HfO2, polar orthorhombic phase (Pca21), (111)-oriented film, -1% biaxial strain | LDA (remark: not checked against measurements) | mean static relative permittivity at constant strain 20.5 | out-of-plane static dielectric constant at fixed strain 21.2 | average high-frequency dielectric constant ε∞ 5.17 | low-frequency dielectric constant along [100], the long axis, at constant strain 18.5 | ε22^S (static) 22.6 | ε33^S (static, polar axis c) 20.4
transfer of the CH3C(CH2)C(CH2)CH2 ligand from adsorbed Ru(CH3C(CH2)C(CH2)CH2) to the Ru(10-15) surface, giving Ru* and CH3C(CH2)C(CH2)CH2* | optB88-vdW//rev-vdW-DF2 (remark: this method puts whole depositions too far uphill) | energy change of the surface reaction, each species adsorbed on its own 0.23 eV
TiAl3 (I4/mmm), magnesium-for-titanium substitution (MgTi), rich conditions defined by equilibrium with the elemental solids or by vacancy formation energies falling to zero, other intermetallic or compound phases disregarded | optB86b-vdW on r²SCAN geometries (remark: not checked against measurements) | heat of solution of bulk magnesium at the Ti-rich limit 2.01 eV | heat of solution of bulk magnesium at the Al-rich limit 0.39 eV
surface step CH2CH* + O* → CH2C* + OH* on the (111) face of nickel | optB88-vdW//rev-vdW-DF2 (remark: not checked against measurements) | energy change of the surface reaction, each species adsorbed on its own -0.14 eV
amorphous SiO2 with 4.1 OH/nm², 1-octanethiol adsorbed, surface cell area 2.90 nm² | r²SCAN+rVV10 (remark: one patch of a glass that a learned potential made; the slab has a lower form) | shortest distance from the molecule's S to the surface's H 2.22 Å | q_Bader of the adsorbed molecule 0.09 e
GaN (wurtzite), Be content 16.7% and Ti content 16.7% of cation sites, stress-free, Ga32Be8Ti8N48 SQS supercell, one configuration | HSE06 (remark: not checked against measurements) | lattice constant a 3.151 Å | lattice constant c 5.057 Å
Mo atom inserted into amorphous W64B20N16, starting positions at the largest voids, after relaxation, mean over sites | r²SCAN (remark: a learned potential made the glass) | Bader charge of Mo at the transition state of the easiest hop 0.81 e | atomic volume of Mo from Bader analysis, saddle point of the easiest hop 13.8 Å^3 | local moment on the Mo atom at the top of the lowest migration barrier 0.0 Bohr magnetons | nearest-neighbor distance of Mo at the saddle point of the lowest-barrier hop 1.99 Å
gaseous As(OEt)2, name: diethoxoarsenic | binary-encounter-Bethe (BEB) theory on Hartree-Fock orbitals with an ωB97M-V threshold (remark: not checked against measurements) | electron-impact ionization rate constant (Maxwellian EEDF, Te = 2 eV) 4.8e-16 m³/s | electron-impact ionization rate constant (Maxwellian EEDF, Te = 3 eV) 3.2e-15 m³/s | electron-impact ionization rate constant (Maxwellian EEDF, Te = 5 eV) 2e-14 m³/s | electron-impact ionization rate constant (Maxwellian EEDF, Te = 10 eV) 1.1e-13 m³/s
Si-C bond-breaking step in wet etching of low-k OSG (modeled by the SiF3-CH3 cluster) by aqueous F⁻, 4 extra explicit H2O, [etchant] = 1 M, associative pathway | r²SCAN-D4/SMD//B3LYP-D4 (remark: this method missed its lab check) | Gibbs free energy barrier at 25 °C (largest rise from the reactants or any preceding minimum) 107.8 kJ mol⁻¹ | common logarithm of the transition-state theory (TST) rate per bond per second in 1 molar etchant at 25 °C -6.1
tetragonal (P42/nmc) ZrO2 with Ce on 12.5% of the cation sites, with the dopants clustered on neighbouring sites, stress-free, Zr28Ce4O64 cell | LDA (remark: the same calculation in r2SCAN+rVV10 missed its lab check) | mean static relative permittivity at constant strain 40.1 | lowest principal static dielectric constant at constant strain 22.2 | second-largest principal static permittivity at constant strain 48.7 | largest principal static relative permittivity ε^S 49.4
dissociative electron ionisation of an isolated Mo(O)HCl molecule into Mo(O)H⁺, atomic chlorine and 2 outgoing electrons | PBE0-D3(BJ)//ωB97X-D3(BJ) (remark: not checked against measurements) | Eth (thermochemical, 0 K) 12.59 eV
bare (110) face of InP, surface In atom (bonded to 3 P, and to C of the adsorbate; 0.1 Å below the adsorbate-free surface's top heavy atom) beside reacted GaMe3 (split into C2H6Ga (on P) and CH3 (on In)), surface coverage 0.68 nm⁻² | HSE06 ΔSCF on r²SCAN+rVV10 geometries (remark: its lab check passed, but had no case like this; other products may be lower) | EB(In 3d5/2) − EB(substrate In 3d5/2) -0.40 eV
wurtzite AlN with hafnium substituted on 6.25% of cation sites and a compensating cation-vacancy concentration of 2.08% of cation sites, (0001)-oriented film at -3% biaxial strain, single Al44Hf3N48 special quasirandom structure, monodomain | r²SCAN (remark: not checked against measurements) | C11 419 GPa | C12 180 GPa | C13 113 GPa | C33 413 GPa | C44 97 GPa
Cu(111) (clean surface), C atom (in C6H18N3Ti; bonded to 3 H and N; one of 6 alike) of the adsorbed product of the step Ti(NMe2)4 → Ti(NMe2)3* + NMe2*, surface coverage 1.14 nm⁻² | RPBE ΔSCF on r²SCAN+rVV10 geometries (remark: its lab check passed, but had no case like this; the product may have lower forms) | C 1s core-level binding energy relative to EF (calibrated against one experimental peak) 285.53 eV
fcc Ca (Fm-3m), (111) top surface, current along [10-1], single crystal with fully diffuse surfaces | r²SCAN + a Boltzmann size-effect model | ρ_film (5 nm, 295 K) 16.2 μΩ-cm | ρ_film (10 nm, 295 K) 11.4 μΩ-cm | ρ_film (20 nm, 295 K) 8.77 μΩ-cm
neutral Co atom interacting with a neutral Sn atom in vacuum, Co → Sn (at rest), vs. E_lab, classical scattering on the repulsive part of V(r), lowest state found | scalar-relativistic r²SCAN (remark: not checked against measurements) | cross-section for nuclear stopping at an energy of 150 eV 289 eV Å² | cross-section for nuclear stopping at an energy of 449 eV 547 eV Å² | cross-section for nuclear stopping at an energy of 1496 eV 977 eV Å² | cross-section for nuclear stopping at an energy of 4489 eV 1570 eV Å²
Cl substituting for Co at the coincidence interface of Si-terminated CoSi2(111) with β-Si3N4(0001), one solute atom per 0.49 nm², matched at 4:1 surface cells, rotated by 0°, Si3N4 strained by -1.2% and -1.2% | RPBE (remark: the same calculation in r2SCAN missed its lab check; an idealized interface, with no sites tried inside the Si3N4; the fracture surfaces are metastable) | free-surface minus interface segregation energy per solute atom (Rice-Wang, negative = embrittling), with the solute on the CoSi2 fracture surface -2.40 eV
In-Ga-Zn oxide (amorphous, 4:2:3 metal atomic ratio), In atom (bonded to 6 O; 3.99 Å from the defect) at an O vacancy (charge +2; the missing O was bonded to 3 In and 1 Ga; nearest metals In at 2.0 Å, In at 2.4 Å, In at 2.7 Å, Ga at 2.9 Å and In at 3.2 Å) | LAK on r²SCAN geometries (remark: such values missed their lab check, which had only other elements; a learned potential made the glass) | nuclear quadrupole interaction constant C_Q(¹¹⁵In) -128 MHz
gaseous LaO, name: lanthanum monoxide | binary-encounter-Bethe (BEB) theory on Hartree-Fock orbitals with an ωB97M-V threshold (remark: not checked against measurements; Hartree-Fock's electronic state may differ from DFT's) | total electron ionization cross section at 50 eV 8.22 Å² | total electron ionization cross section at 70 eV 8.15 Å² | total electron ionization cross section at 100 eV 7.62 Å² | total electron ionization cross section at 200 eV 5.83 Å² | total electron ionization cross section at 500 eV 3.36 Å² | total electron ionization cross section at 1000 eV 2.03 Å²
neutral Se atom interacting with a neutral Mo atom in vacuum, lowest state found, classical two-body scattering using the repulsive portion of V(R), COM collision energy | scalar-relativistic CCSD(T) (remark: not checked against measurements; less sure, as one determinant describes the pair poorly) | σm at 100 eV 4.60 Å² | σm at 300 eV 2.88 Å² | σm at 1000 eV 1.53 Å² | σm at 3000 eV 0.816 Å²
ZnTe (F-43m), Ag_Zn at the (111) CTB, rotation-type twin, total supercell charge -1 | r²SCAN | Bader charge of Ag at the site nearest the fault plane 0.12 e | nearest-neighbour distance of Ag at the site closest to the fault plane 2.745 Å | QTAIM charge of Ag at a site remote from the fault 0.12 e | shortest bond length of Ag in the bulk-like region away from the fault 2.74 Å
orthorhombic Pca2_1 Hf0.5Zr0.5O2 with Y and Sc on 3.12% and 3.12% of the cation sites and compensating V_O on 1.56% of the O sites, no applied stress, random alloy modelled by one Hf15Zr15YScO63 SQS, single-domain, axis convention: 1 the longest axis, 3 parallel to P on the fluorite-referenced branch | PBEsol (remark: not checked against measurements) | C11 363 GPa | C22 375 GPa | C33 372 GPa | C23 128 GPa | C13 116 GPa | C12 147 GPa
gas-phase dissociative electron attachment e⁻ + TaCl5(SMe2) → TaCl4(SMe2) + Cl⁻ | r²SCAN-D4//ωB97X-D3(BJ) (remark: not checked against measurements) | Eth (thermochemical, 0 K) 0.20 eV
MgO (Fm-3m), [110] tensile deformation with full transverse and shear relaxation | RPBE (remark: not checked against measurements; in r2SCAN an instability sets in before the peak) | ε_eng at peak tensile stress 25 %